r²SCAN gives the Hf3V2Ga6 (101) surface (space group Pmmn) a surface energy of 1.8 J m-2. r²SCAN predicts that the Zr2Ti2C3 (101) surface (space group C2/m) has a surface energy of 2.0 J m-2. r²SCAN gives the (110) surface of V5C2 (space group C2/c) a surface energy of 3.2 J m-2. r²SCAN gives the (120) surface of Hg8Cd7TiO16 (space group C2/m) a surface energy of 0.4 J m-2. r2SCAN+D4 predicts that the NbSe5 (010) surface (space group Cmcm) has a surface energy of 0.1 J m-2. r2SCAN+rVV10 predicts that the α-hafnium oxyphosphate (10-1) surface has a surface energy of 0.7 J m-2. r2SCAN+rVV10 gives the (001) surface of Ba2Si5N8 (space group Pmn21) (remark: may be polar) a surface energy of 2.2 J m-2. r2SCAN+rVV10 predicts that the Sc2Au2Sn (210) surface (space group P4/mbm) has a surface energy of 1.5 J m-2. r²SCAN predicts that the Pr2Al2Ge (121) surface (space group Immm) has a surface energy of 0.8 J m-2. r²SCAN predicts that the Mg13In3 (001) surface (space group Amm2) has a surface energy of 0.6 J m-2. r2SCAN+rVV10 predicts that the Pb3Si (102) surface (space group P-4m2) (remark: perhaps lowered by a distortion) has a surface energy of 0.4 J m-2. r2SCAN+rVV10 gives the GeC6As2H18Cl4 (011) surface (space group P21/c) a surface energy of 0.1 J m-2. r²SCAN predicts that the Li2TaNbO6 (01-15) surface (space group R3) has a surface energy of 1.2 J m-2. r²SCAN gives the Nb7Ru6B8 (12-30) surface (space group P6/m) a surface energy of 3.1 J m-2. r²SCAN gives the La2Au5Ge3 (113) surface (space group P4mm) a surface energy of 0.9 J m-2. r²SCAN gives the HfTi3C2 (0001) surface (space group P-3m1) a surface energy of 1.9 J m-2.